DFT results

formula; symmetry; case; method; remark; result
the reactant complex of the gas-phase ligand exchange Cu(acac)2 + Al(C2H5)3 → Cu(C2H5)(acac) + Al(C2H5)2(acac); -; "doublet; acac: acetylacetonate"; PBE0-D3(BJ)//ωB97X-D3(BJ); not checked against measurements; enthalpy at 298 K relative to the separated reactants -93.5 kJ/mol
one additional O atom incorporated in an amorphous Ru46W28N26 matrix; -; in one cell, at the highest saddle of the easiest endless path, with nearby atoms W 1.95, Ru 1.98, Ru 2.00 Å away, without zero-point energy; PBEsol on rescaled r2SCAN geometries; "not checked against measurements; for H in metallic glasses such barriers are mostly above the measured ones; a learned potential made the glass"; activation energy of permeation (per atom, from triplet O2 gas) -0.11 eV
the aqueous cleavage of the Si-N bond of Si(OH)-NH at a corner of the cage Si4(NH)6, whose other corners bear H (a cluster model of silicon nitride) by HF; -; 3 further explicit waters, etchant at 1 mol/L, an alternative to the lowest path found, associative path; ωB97M-V/C-PCM//B3LYP-D4; "this method missed its lab check; ωB97M-V's Si-N barriers are far below those from measured etch rates"; Gibbs energy barrier at 25 °C (largest rise from the reactants or any minimum reached first) 32.5 kJ/mol
monoclinic HfO2; P21/c, monoclinic; Sr_Hf–S_O pair, charge -1, spin 1/2, on the O site with 3 Hf at a mean 2.08 Å, about C1 symmetry, nucleus: Sr with 6 O at 2.27 to 2.47 Å and 1 S at 2.92 Å, part of the defect, 2.92 Å from the atom with the most spin; HSE06; this charge is never the stable one; "quadrupole coupling eQVzz/h of ⁸⁷Sr 67.7 MHz; field-gradient asymmetry η 0.51; net spin on the atom (in its Voronoi cell) 0.019 electrons; net s spin on the atom (in its PAW sphere) 0.002 electrons; net p spin on the atom (in its PAW sphere) 0.004 electrons; net d spin on the atom (in its PAW sphere) 0.009 electrons"